According to RPBE//rev-vdW-DF2, the decomposition of surface-bound HCOOH to surface-bound CHOH and O on Mo(110) with 1.8 coadsorbed CH2CHCHCH2 per nm² (surface cell area 1.12 nm²) (remark: the layer has a lower arrangement that the search missed; the barrier may be too high, as the path starts above the reactants' lowest state) has an activation barrier from the adsorbed reactant of 0.26 eV, a reverse activation barrier from the separately adsorbed products of 1.55 eV and an energy of the transition state less that on the clean surface, both relative to the gas of 0.01 eV.
According to r2SCAN+rVV10//rev-vdW-DF2, splitting of chemisorbed SiCl2F into adsorbed SiClF and a chlorine adatom on Si-terminated Mo5Si3(110) (remark: the same calculation in rev-vdW-DF2 missed its lab check) has an activation barrier from the adsorbed reactant of 0.33 eV.